DFT results

(100)-oriented Sn2SrRb2Se4 surface in #12, 7.9 Å film by DFT (LDA) => electron affinity 3.49 eV
(11-20)-oriented ScCsS2 surface in #160, 5.7 Å film by MGGAC => electron affinity 1.98 eV
(010)-oriented Na5Cl4Br surface in #12, 8.0 Å film by HISS => electron affinity 1.62 eV
(010)-oriented Ni3K2Se4 surface in #70, 5.2 Å film by DFT (r2SCAN) => electron affinity 3.45 eV
Ca2Ge3O8 in C2/m, (110) surface, 10.3 Å film by DFT-PBEsol => electron affinity 3.40 eV
(010)-oriented Zr2Sc2O7 surface in #12, 4.4 Å film by HLE17 => electron affinity 4.06 eV
(001)-oriented GeSi3 surface in #59, 5.5 Å film, hydrogen-capped by EV93 => electron affinity 2.89 eV
In2Te3 in R-3c, (0001) surface, 10.0 Å film by r²SCAN+D3(BJ) => electron affinity 5.31 eV